First-principles data

## orthorhombic CoCu₂Se₄Si (Fmm2, no. 42)
DFT-PBEsol results
volumetric mass density: 5.509 g/cc
mean nearest-neighbour (NN) spacing: 2.341 Å
a-axis lattice constant: 7.652 Å
lattice parameter b: 7.671 Å
lattice constant c: 10.89 Å
avg. NN distance at the Co site (4 neighbors): 2.345 Å
experiment: CoCu2Se4Si (orthorhombic, Pmn21): density 5.32 g/cm³ (calculated from X-ray cell)